Simulation summary

We ran DFT-LDA on monoclinic Ta2ZnBrCl5 (space group Cm, No. 8) (remark: doubtful: it includes the strain energy of another functional's geometry) and found that its energy of mixing from Ta2ZnBr6 and Ta2ZnCl6 in the C2/m structure is 1.805 meV/atom.